First-principles data

post-reaction complex of the gas-phase protolysis MoH(O)2Cl + H2 → MoH2(O)2 + HCl, singlet / ωB97X-D3(BJ) / hydrogen–chlorine distance for the bond that the reaction forms: 1.29 angstrom / Mayer bond order of the H–Cl bond formed in the reaction: 0.95
first-order saddle point on the gas-phase protolysis pathway from SnCl2 + HI to SnClI + HCl, singlet path / ωB97X-D3(BJ) / forming H–Cl bond length: 1.72 angstrom / MBO(H···Cl) for the bond being formed: 0.30
first-order saddle point on the gas-phase protolysis pathway from TiCl4 + PH3 to Ti(PH2)Cl3 + HCl, singlet path / ωB97X-D3(BJ) / forming H–Cl bond length: 1.49 angstrom / MBO(H···Cl) for the bond being formed: 0.54